At the r2SCAN level, palladium at the coincidence-lattice interface of ruthenium (0001) with the nitrogen-terminated (111) face of TiN (solute occupying the most compressed Ru site, one per 1.01 nm², surface cells matched 16:13, rotated by 13.9°, TiN strained 0.3% and 0.3%) (remark: not checked against measurements; an idealized interface, with no sites tried inside the TiN) shows a segregation energy relative to a substitutional site in bulk Ru (negative = favorable segregation) of -0.25 eV.

At the r2SCAN level, (21-31) twin in hcp Ru doped with Nb at the boundary (substitutional at the most open Ru site, one solute per 0.93 nm²) (remark: this method missed its lab check) shows a segregation energy relative to a substitutional site in bulk Ru (negative = favorable segregation) of -0.71 eV.